{"compound": "C", "space_group": "Fd-3m", "system": "Co on C's site, charge 0, spin 1/2, about C2v symmetry, nucleus: C with 4 C at 1.54 to 1.55 Å, 2.99 Å from the atom with the most spin, mean of 4 alike", "method": "PBEsol on HSE06 geometries", "¹³C isotropic hyperfine parameter a_iso [MHz]": 4.94, "¹³C anisotropic hyperfine parameter b (A∥ = a + 2b) [MHz]": 0.73, "spin-up minus spin-down electron count in the atom's Voronoi cell [electrons]": 0.005}
{"compound": "4H-SiC", "system": "Tc_Si, 4H polytype, charge +1, spin 1, on the quasi-cubic site of Si, about C3v symmetry, nucleus: C with 3 Si at 1.90 Å and 1 Tc at 1.99 Å, 1.99 Å from the atom with the most spin", "method": "DD-PBE0 on HSE06 geometries", "¹³C isotropic hyperfine parameter a_iso [MHz]": -12.4, "¹³C anisotropic hyperfine parameter b (A∥ = a + 2b) [MHz]": -1.09, "spin-up minus spin-down electron count in the atom's Voronoi cell [electrons]": 0.042}